Simulation summary

ordered Hg₀.₄Zn₀.₆Te (112̄0) (No. 160) (4.4 Å thin film) was studied in PBEsol, where its specific surface energy equals 0.2 J m⁻². Within LDA, the (100) facet of potassium cadmium tin sulfide (K₂CdSnS₄) (No. 121) (15.4 Å thin film) (remark: doubtful: it includes the strain energy of another functional's geometry) is found to have a specific surface energy of 0.3 J m⁻².